Simulation summary

Crystal & Symmetry & System & Functional & Remark & Result \\
\hline
silicon carbide (SiC) & P6₃mc & substitutional Tl on the Si site at the (4,2) single Shockley stacking fault on the (0001) plane, 6H polytype, Zhdanov numbers counted towards the Si face, charge -1 & HSE06 on r2SCAN geometries & not checked against measurements & dopant segregation energy at the site closest to the fault plane, taken from the side of the polar fault with the lower dopant energy, negative values meaning segregation is favored 0.012 eV; minimum segregation energy over sites near the planar fault, for the side of the polar fault on which the defect has the lower energy, negative if bound to the fault -0.046 eV \\
gas-phase dissociative ionization e⁻ + Me2SO2 → CH3SO2⁺ + CH3 + 2 e⁻ & - & parent molecule: dimethyl sulfone & PBE0-D3(BJ)//ωB97X-D3(BJ) & not checked against measurements & thermochemical threshold at 0 K 11.78 eV \\
ring-closed C(C(CH₂)(CH₃))CHCHC(CH₃)CHCH adsorbed on ruthenium (0001) & - & - & optB88-vdW//rev-vdW-DF2 & the same calculation in rev-vdW-DF2 missed its lab check on binding energies & free energy of adsorption with harmonic vibrational contributions at 200 °C and 10 Pa -2.12 eV; free energy of adsorption with harmonic vibrational contributions at 300 °C and 10 Pa -1.79 eV; free energy of adsorption with harmonic vibrational contributions at 400 °C and 10 Pa -1.46 eV \\
hydroxylated bixbyite In₂O₃(111) surface with a bridging OH density of 3.4 nm⁻² & - & reaction O-H* + In(NMe2)3 → O-In(NMe2)2* + HNMe2 (first ligand exchange), 1.78 nm² cell & r2SCAN+rVV10 & not checked against measurements; the path is probably at a poor site & reaction energy with both reactants and products at infinite separation -2.20 eV; energy of the adsorbed products relative to the separated reactants, before desorption -2.97 eV; E_des of the gaseous product 0.77 eV \\